Within DFT (r2SCAN), cubic TiN (Fm-3m) (under a constant hydrostatic tension of 2 GPa, in tension along [100], other stresses relaxed, stress and strain counted from the hydrostatic state) (remark: past the first instability in r2SCAN) is found to have a transverse strain (perpendicular to the load and to [010], at 10% tensile strain) of -1.5 %, a transverse strain (perpendicular to the load and to [010], at 12.5% tensile strain) of -1.8 %, a transverse strain (perpendicular to the load and to [010], at 15% tensile strain) of -2.1 % and a transverse strain (perpendicular to the load and to [010], at 17.5% tensile strain) of -2.4 %.
Within DFT (r2SCAN), an ordered substitutional alloy with Sc occupying 1/2 of the Al sites in AlN (P6_3mc) (wurtzite structure, neutral AlScN2 cell of symmetry P3m1, Sc fills whole (0001) planes, in tension along [0001], other stresses relaxed) is found to have a transverse strain (along [2-1-10], at 15% tensile strain) of -3.2 %, a transverse strain (along [2-1-10], at 17.5% tensile strain) of -3.3 %, a transverse strain (along [2-1-10], at 20% tensile strain) of -3.4 % and a transverse strain (along [2-1-10], at 22.5% tensile strain) of -3.3 %.
An ordered alloy with Sc on 1 of 2 Ga sites in GaN (P63mc) (wurtzite structure, neutral GaScN2 cell of symmetry P3m1, Sc fills whole (0001) planes, in tension along [0001], other stresses relaxed) was studied in DFT (r2SCAN), where its transverse strain (along [2-1-10], at 15% tensile strain) equals -3.1 %, its transverse strain (along [2-1-10], at 17.5% tensile strain) equals -3.2 %, its transverse strain (along [2-1-10], at 18.9% tensile strain) equals -3.2 %, its transverse strain (along [2-1-10], at 20% tensile strain) equals -3.2 %, its transverse strain (along [2-1-10], at 21.2% tensile strain) equals -3.2 % and its transverse strain (along [2-1-10], at 22.5% tensile strain) equals -3.1 %.
Within DFT (r2SCAN), cubic Ge (Fd-3m) (under a constant hydrostatic pressure of 8 GPa, in tension along [100], other stresses relaxed, stress and strain counted from the hydrostatic state) is found to have a transverse strain (along [010], at 15% tensile strain) of -3.7 %, a transverse strain (along [010], at 17.5% tensile strain) of -4.2 % and a transverse strain (along [010], at 20% tensile strain) of -4.8 %.
cubic W (Im-3m) (under a constant hydrostatic pressure of 4 GPa, in tension along [100], other stresses relaxed, stress and strain counted from the hydrostatic state) was studied in DFT (r2SCAN), where its transverse strain (perpendicular to the load and to [010], at 15% tensile strain) equals -4.4 %, its transverse strain (perpendicular to the load and to [010], at 17.5% tensile strain) equals -5.4 % and its transverse strain (perpendicular to the load and to [010], at 20% tensile strain) equals -6.4 %.
cubic Ta (Im-3m) (in compression along [100], other stresses relaxed) was studied in DFT (r2SCAN), where its transverse strain (perpendicular to the load and to [010], at 6.2% compressive strain) equals 2.9 %, its transverse strain (perpendicular to the load and to [010], at 6.5% compressive strain) equals 3.0 %, its transverse strain (perpendicular to the load and to [010], at 7% compressive strain) equals 3.4 %, its transverse strain (perpendicular to the load and to [010], at 8% compressive strain) equals 3.9 % and its transverse strain (perpendicular to the load and to [010], at 10% compressive strain) equals 5.1 %.
Within DFT (r2SCAN), NiAl (Pm-3m) (in tension along [110], other stresses relaxed) (remark: past the first instability in r2SCAN) is found to have a transverse strain (perpendicular to the load and to [001], at 25% tensile strain) of 0.5 % and a transverse strain (perpendicular to the load and to [001], at 27.5% tensile strain) of 0.3 %.
Within DFT (r2SCAN), an ordered substitutional alloy with Al occupying 1/4 of the Ga sites in GaAs (F-43m) (neutral Ga3AlAs4 cell of symmetry P-43m, in tension along [111], other stresses relaxed) is found to have a transverse strain (along [1-10], at 15% tensile strain) of -1.4 %, a transverse strain (along [1-10], at 16.2% tensile strain) of -1.5 %, a transverse strain (along [1-10], at 16.9% tensile strain) of -1.4 % and a transverse strain (along [1-10], at 17.5% tensile strain) of -1.4 %.